Computed values

Within DFT (LDA), ordered Ba2Sb0.75P0.25 (Amm2, #38) (remark: doubtful: it includes the strain energy of another functional's geometry) is found to have an E_mix (ref. Ba2Sb and Ba2P, both I4/mmm) of 15.52 meV atom⁻¹.